formula; symmetry; case; method; remark; result; experimental value
Ta5WNb2C6; Pm; -; PBE; -; "density of states within about 0.4 eV of the Fermi level 0.324 states/eV per atom; energy of mixing from Ta3NbC3 and W3NbC3 in the R3m structure 22.00 meV/atom"; -
β-NaFeO2-type magnesium silicon nitride; -; Si-site Sb (Sb_Si), Sb doping level: 25%; LDA; doubtful: the cell isn't fully relaxed; "theoretical widest gap near the Fermi level 2.077 eV; theoretical gap between filled and empty levels 0.000 eV"; undoped MgSiN2 (Pna21): band gap = 5.6 eV (X-ray emission and absorption)
CuZnO2; P3m1; O-site N (N_O) (site 3 of 6), 1 in every 18 substituted; r2SCAN+D3(BJ)-ATM; -; substitution energy 4.0 eV; -
InGaS2; -; Ga-site Ge (Ge_Ga) in a sheet, Ge doping level: 11.1%; PBEsol; doubtful; work function 5.0 eV; -